[rev-vdW-DF2] bond scission of adsorbed SiF3 that gives SiF2* and F* on iridium (100) (remark: this method missed its lab check): intrinsic activation energy of the surface step, from the adsorbed reactant = 1.23 eV
[rev-vdW-DF2] the reaction Al(CH3)2Cl* → Al(CH3)2* + Cl* on Al-terminated θ-CuAl2(001) precovered with 3.8 (Cp) per nm², 1.83 nm² cell (remark: this method missed its lab check on clean surfaces' barriers; the surface itself rearranges; an adsorbed state may be short-lived; the barrier may be far too high, as the path may not begin at the reactant's lowest pose; the layer rearranges into a higher form than its reference, and a lower one may exist; the search may have missed a lower arrangement of the layer; only an estimate, as no saddle converged): intrinsic activation energy of the surface step, from the adsorbed reactant = 1.17 eV
[r2SCAN+rVV10//rev-vdW-DF2] the reaction Al(Me-amd)Cl* → AlCl* + Me-amd* on Al/Ru-terminated RuAl(110), Me-amd: N,N'-dimethylacetamidinate (remark: the same calculation in rev-vdW-DF2 missed its lab check; the slab's lower magnetic state isn't used; the top lies below the separated reactants or products): intrinsic activation energy of the surface step, from the adsorbed reactant = 0.06 eV
[optB88-vdW//rev-vdW-DF2] bond-breaking step RuCl2(CO)3* → RuCl(CO)3* + Cl* on oxygen-precovered ruthenium (0001), 7.9 O nm⁻², 1.02 nm² of surface per periodic cell (remark: the same calculation in rev-vdW-DF2 missed its lab check on clean surfaces' barriers; the barrier may be too high, as the path starts above the reactants' lowest state): intrinsic activation energy of the surface step, from the adsorbed reactant = 0.66 eV, transition-state energy relative to the gas-phase reactant = -2.09 eV, E_TS(covered) − E_TS(clean), both relative to the gas phase = 2.62 eV
[RPBE//rev-vdW-DF2] reaction Rh(acac)(cod)* → Rh(cod)* + acac* on Rh(100), acac: acetylacetonate, cod: 1,5-cyclooctadiene (remark: the top lies below the separated reactants or products): intrinsic activation energy of the surface step, from the adsorbed reactant = -0.03 eV, transition-state energy relative to the gas-phase reactant = -0.01 eV
[RPBE//rev-vdW-DF2] the reaction Mo(C6H6)2* → Mo(cyclo[CCHCHCHCHCH])(C6H6)* + H* on Mo(321) precovered with 1.2 C6H6 per nm², 1.67 nm² cell (remark: an adsorbate's ring lies on the surface, and has nearly left its metal; DFT didn't follow the whole path): intrinsic activation energy of the surface step, from the adsorbed reactant = 0.67 eV
[optB88-vdW//rev-vdW-DF2] reaction NiCp(NO)* → Ni(Cp)* + NO* on Al/Ni-terminated NiAl(110) precovered with 10.7 H per nm², 0.94 nm² of surface per periodic cell (remark: the same calculation in rev-vdW-DF2 missed its lab check on clean surfaces' barriers; the layer rearranges into a higher form than its reference, and a lower one may exist; the barrier may be too high, as the path starts above the reactants' lowest state): intrinsic activation energy of the surface step, from the adsorbed reactant = 0.95 eV
[RPBE//rev-vdW-DF2] elementary step Pt(PF3)* → PF3* + Pt* on an Si-terminated PtSi(011) slab (lattice setting b < a < c) carrying 10.1 preadsorbed Si per nm², 1.58 nm² of surface per periodic cell (remark: the saddle has no imaginary mode on a rigid slab): intrinsic activation energy of the surface step, from the adsorbed reactant = 1.29 eV